{"formula": "the gas-phase reaction Ti(NMe2)4 → Ti(NMe2)3 + NMe2", "xc": "a collision-limit estimate on CCSD(T)//PBE0-D3(BJ)", "remark": "not checked against measurements", "upper limit of log10 k∞ (k∞ in s⁻¹) at 200 °C": -18.9, "upper limit of log10 k∞ (k∞ in s⁻¹) at 300 °C": -12.1, "upper limit of log10 k∞ (k∞ in s⁻¹) at 400 °C": -7.4}
{"formula": "gas-phase reaction AlCl3(CO) → AlCl3 + CO", "xc": "a collision-limit estimate on ωB97M-V//PBE0-D3(BJ)", "remark": "not checked against measurements", "upper limit of log10 k∞ (k∞ in s⁻¹) at 200 °C": 12.1, "upper limit of log10 k∞ (k∞ in s⁻¹) at 300 °C": 13.0}
{"formula": "gas-phase reaction Si(CH2tBu)F3 → SiF3 + CH2tBu", "xc": "a collision-limit estimate on r2SCAN-D4//PBE0-D3(BJ)", "remark": "not checked against measurements", "upper limit of log10 k∞ (k∞ in s⁻¹) at 200 °C": -22.0, "upper limit of log10 k∞ (k∞ in s⁻¹) at 300 °C": -14.7, "upper limit of log10 k∞ (k∞ in s⁻¹) at 400 °C": -9.5}
{"formula": "the gas-phase reaction MnF3 → MnF2 + F", "xc": "a collision-limit estimate on CCSD(T)//PBE0-D3(BJ)", "remark": "not checked against measurements", "upper limit of log10 k∞ (k∞ in s⁻¹) at 200 °C": -16.5, "upper limit of log10 k∞ (k∞ in s⁻¹) at 300 °C": -10.9, "upper limit of log10 k∞ (k∞ in s⁻¹) at 400 °C": -6.9}
{"formula": "gas-phase reaction Mg(vinyl)2 → Mg(vinyl) + vinyl", "xc": "a collision-limit estimate on ωB97M-V//PBE0-D3(BJ)", "remark": "not checked against measurements", "upper limit of log10 k∞ (k∞ in s⁻¹) at 200 °C": -15.7, "upper limit of log10 k∞ (k∞ in s⁻¹) at 300 °C": -9.8, "upper limit of log10 k∞ (k∞ in s⁻¹) at 400 °C": -5.6}
{"formula": "the gas-phase reaction YCp3(NMe3) → YCp3 + NMe3", "xc": "a collision-limit estimate on ωB97M-V//PBE0-D3(BJ)", "remark": "not checked against measurements", "upper limit of log10 k∞ (k∞ in s⁻¹) at 200 °C": 11.7, "upper limit of log10 k∞ (k∞ in s⁻¹) at 300 °C": 12.9}
{"formula": "gas-phase reaction TeMe(OSiMe3) → TeMe + OSiMe3", "xc": "a collision-limit estimate on CCSD(T)//PBE0-D3(BJ)", "remark": "not checked against measurements; spin-orbit coupling is treated only roughly", "upper limit of log10 k∞ (k∞ in s⁻¹) at 200 °C": -12.0, "upper limit of log10 k∞ (k∞ in s⁻¹) at 300 °C": -6.7, "upper limit of log10 k∞ (k∞ in s⁻¹) at 400 °C": -2.9}
{"formula": "gas-phase reaction AuMe(SMe2) → AuMe + Me2S", "xc": "a collision-limit estimate on CCSD(T)//PBE0-D3(BJ)", "remark": "not checked against measurements", "upper limit of log10 k∞ (k∞ in s⁻¹) at 200 °C": 3.1, "upper limit of log10 k∞ (k∞ in s⁻¹) at 300 °C": 5.5, "upper limit of log10 k∞ (k∞ in s⁻¹) at 400 °C": 7.2}